DFT results

With HSE06, we obtain for ordered Cd0.75Zn0.25S0.125Se0.875 (space group P3m1, trigonal) (biaxially strained by +4.5% in the (0001) plane, cell otherwise fixed) an average nearest-neighbor distance of 2.635 Å, a shortest Cd–neighbor distance in the first coordination shell of 2.589 Å and a longest center-to-vertex distance in the Cd coordination polyhedron of 2.716 Å.

Calculations on CuC4N3 (space group Ima2, orthorhombic) (lattice parameters set to AgC4N3 values) with HSE06+D3 yield an average nearest-neighbor distance of 1.302 Å and a Cu-site bond length averaged over the 3 nearest neighbours of 2.062 Å.

With r²SCAN, we obtain for calcium diazenide (space group I4/mmm, tetragonal) (lattice parameters set to SrN2 values) an average nearest-neighbor distance of 1.672 Å and a Ca-site bond length averaged over the 10 nearest neighbours of 2.713 Å.

With r²SCAN, we obtain for BaCrNiAs2 (barium chromium nickel arsenide) (space group I-4m2, tetragonal) (biaxially strained by +3.6% in the (100) plane, cell otherwise fixed) (remark: doubtful) an average nearest-neighbor distance of 2.660 Å, a shortest As–neighbor distance in the first coordination shell of 2.442 Å and a longest center-to-vertex distance in the As coordination polyhedron of 2.483 Å.